## wurtzite Al₀.₇₅Sc₀.₂₅N with Hf on 2.08% of the cation sites and C on 2.08% of the anion sites, σ = 0, Al₃₅Sc₁₂HfCN₄₇ SQS (one configuration), lowest path found for P reversal of 48 f.u., no constraint on the path
r²SCAN+rVV10 results
remark: not checked against measurements
barrier height for polarization switching: 68.9 meV per formula unit

## wurtzite GaN with 8.33% Ca and 8.33% Si on the cation sublattice, (0001)-oriented film at 0% epitaxial strain, biaxial, one Ga₄₀Ca₄Si₄N₄₈ special quasirandom structure, uniform switching through the hexagonal layered (h-BN-type) phase
DFT (r2SCAN) results
remark: not checked against measurements
barrier height for polarization switching: 542.0 meV per formula unit
energy of the switched state relative to the initial state, with the dopant sites unchanged: 0.6 meV per formula unit
P_s along c (ΔP/2): 131.8 μC/cm2

## polar o-HfO₂ with 12.5% of the cations replaced by Cr and 3.12% of the O sites left vacant as compensation, zero stress, one Hf₂₈Cr₄O₆₂ SQS supercell, coherent switching, oxygen moving across the cation planes, Pbcm pathway
DFT-PBEsol results
remark: not checked against measurements; includes an atom's hop to another site
barrier height for polarization switching: 161.2 meV per formula unit
energy of the switched state relative to the initial state, with the dopant sites unchanged: 19.9 meV per formula unit
P_s along c (ΔP/2): 74.9 μC/cm2

## polar o-HfO₂ with 6.25% of the cations replaced by Sc and 1.56% of the O sites left vacant as compensation, (111) thin film, in-plane biaxial strain +3%, one Hf₃₀Sc₂O₆₃ quasirandom supercell, homogeneous ferroelectric switching with the path passing through the tetragonal polymorph
DFT-PBEsol results
remark: not checked against measurements; the tetragonal structure is distorted
barrier height for polarization switching: 29.1 meV per formula unit
energy of the switched state relative to the initial state, with the dopant sites unchanged: 9.7 meV per formula unit
P_s along c (ΔP/2): 41.3 μC/cm2

## wurtzite AlN with 16.7% Be and 16.7% Zr on the cation sublattice, zero pressure, single Al₃₂Be₈Zr₈N₄₈ SQS realization, uniform (no nucleation or domain walls) switching through the layered hexagonal structure
HSE06 on r²SCAN+rVV10 geometries results
remark: not checked against measurements
barrier height for polarization switching: 163.7 meV per formula unit

## polar o-Hf₀.₅Zr₀.₅O₂ with 12.5% of the cations replaced by Ga and 3.12% of the O sites left vacant as compensation, (001) thin film, in-plane biaxial strain -2%, one Hf₁₄Zr₁₄Ga₄O₆₂ quasirandom supercell, homogeneous ferroelectric switching with the path passing through the tetragonal polymorph
DFT-PBEsol results
remark: not checked against measurements; the tetragonal structure is distorted
barrier height for polarization switching: 92.4 meV per formula unit
energy of the switched state relative to the initial state, with the dopant sites unchanged: 68.3 meV per formula unit
P_s along c (ΔP/2): 46.2 μC/cm2

## C-substituted o-HfO₂ (Pca2₁, polar) with C on 1.56% of anion sites and compensating vacancies on 1.56% of O sites, zero stress, Hf₃₂CO₆₂ supercell, homogeneous polarization switching via the tetragonal phase
r²SCAN+rVV10 results
remark: not checked against measurements
barrier height for polarization switching: 50.2 meV per formula unit
energy of the switched state relative to the initial state, with the dopant sites unchanged: 0.0 meV per formula unit
P_s along c (ΔP/2): 47.9 μC/cm2

## wurtzite AlN with 25% Be and 25% Ge on the cation sublattice, zero pressure, single Al₂₄Be₁₂Ge₁₂N₄₈ SQS realization, uniform (no nucleation or domain walls) switching through the layered hexagonal structure
DFT (LDA) results
remark: not checked against measurements
barrier height for polarization switching: 349.0 meV per formula unit
energy of the switched state relative to the initial state, with the dopant sites unchanged: 7.7 meV per formula unit
P_s along c (ΔP/2): 145.6 μC/cm2

## wurtzite AlN doped with Y (8.33% of all cation sites), with the dopants filling adjacent c-planes in sequence, stress-free Al₄₄Y₄N₄₈ supercell, lowest-barrier unconstrained polarization reversal pathway found in 48 f.u.
HSE06 on r²SCAN+rVV10 geometries results
remark: not checked against measurements
barrier height for polarization switching: 79.2 meV per formula unit

## polar orthorhombic (Pca21) HfO2 with Mg on 6.25% of the cation sites and Mo on 6.25% of the cation sites, stress-free, one quasi-random Hf28Mg2Mo2O64 cell, uniform polarization reversal with oxygen crossing the cation planes, through Pbcm
DFT (LDA) results
remark: not checked against measurements
barrier height for polarization switching: 142.5 meV per formula unit
energy of the switched state relative to the initial state, with the dopant sites unchanged: 2.8 meV per formula unit
P_s along c (ΔP/2): 68.1 μC/cm2

## wz-AlN with Zr and compensating vacancies on 6.25% and 2.08% of the cation lattice sites, respectively, (0001) thin film, +3% epitaxial strain, one Al₄₄Zr₃N₄₈ SQS supercell, lowest unconstrained path found for ferroelectric switching of 48 f.u.
DFT (r2SCAN) results
remark: not checked against measurements
barrier height for polarization switching: 58.7 meV per formula unit

## wurtzite ZnO with 25% Li and 25% In on the cation sublattice, zero pressure, single Zn₂₄Li₁₂In₁₂O₄₈ SQS realization, uniform (no nucleation or domain walls) switching through the layered hexagonal structure
DFT (LDA) results
remark: not checked against measurements
barrier height for polarization switching: 45.9 meV per formula unit
energy of the switched state relative to the initial state, with the dopant sites unchanged: 3.0 meV per formula unit
P_s along c (ΔP/2): 72.2 μC/cm2